LDA run on In7PAs6 (R3) finished: calculated gap between filled and empty levels = 0.000 eV
LDA run on C54 RuAl2, neutral point defect V(Al), 24-atom supercell finished: calculated gap between filled and empty levels = 0.000 eV
HSE06+D3(BJ) run on InGaAsSb (Pm), neutral Ga-on-In antisite (site 2 of 2), 32-atom cell finished: calculated gap between filled and empty levels = 0.107 eV
vdW-DF-cx run on In4P2AsSb (P-42m), point defect Sn(Sb), 1 in every 4 substituted finished: calculated gap between filled and empty levels = 0.000 eV
PBEsol run on PdPtS2 (Pmmm), P substituting for S (next to 1 Pd and 3 Pt), 8.33% P finished: calculated gap between filled and empty levels = 0.000 eV
PBE+D3(BJ) run on ordered W0.75Mo0.25Se2 (Pmm2), point defect Cl(Se) (site 2 of 4), 1 in every 16 substituted finished: calculated gap between filled and empty levels = 0.000 eV
HSE06 run on ordered Al0.25In0.75P (P-43m), neutral point defect In(P), 32-atom supercell finished: calculated gap between filled and empty levels = 0.230 eV, net spin moment of the cell = 2 μB, largest spin moment on one atom = 0.143 μB
LDA run on ordered MoS0.5Te1.5 (P3m1) finished: calculated gap between filled and empty levels = 0.188 eV
r2SCAN run on ordered Sn0.25Si0.75 (P3m1), point defect Al(Sn), 1 in every 9 substituted finished: calculated gap between filled and empty levels = 0.000 eV
LDA run on YScN2 (P3m1), Hf substituting for Y (site 1 of 3), 1 in 9 finished: calculated gap between filled and empty levels = 0.000 eV
PBE+D3 run on Cu2ZnSnS2Se2 (Fmm2) finished: calculated gap between filled and empty levels = 0.000 eV
PBE+D3(BJ) run on WMoS2Se2 (P3m1), neutral point defect V(Se) (site 4 of 4), 36-atom supercell finished: calculated gap between filled and empty levels = 0.034 eV
r2SCAN run on In2AlN3 (P3m1), point defect Ge(N) (next to 4 In), 16.7% Ge doping finished: calculated gap between filled and empty levels = 0.000 eV
optB86b-vdW run on GeSi2 (P-1), neutral point defect V(Si) (site 3 of 4), 24-atom supercell finished: calculated gap between filled and empty levels = 0.000 eV
TPSS run on ordered W0.5Mo0.5S2 (P-6m2), neutral point defect V(W), 24-atom supercell finished: calculated gap between filled and empty levels = 0.000 eV
WC run on SiC (R-3m), point defect Ga(Si), 1 in every 14 substituted finished: calculated gap between filled and empty levels = 0.000 eV